Formula & System & Theory & Remark & Formation energy relative to 0.25 perovskite SrZrO₃ + 0.75 perovskite CaZrO₃ [meV per formula unit] \\
\hline
perovskite SrZrO3 with 6 Ca for Sr in 8 formula units & one quasi-random cell, stress-free & HSE06 on r2SCAN+rVV10 geometries & not checked against measurements & 34.7 \\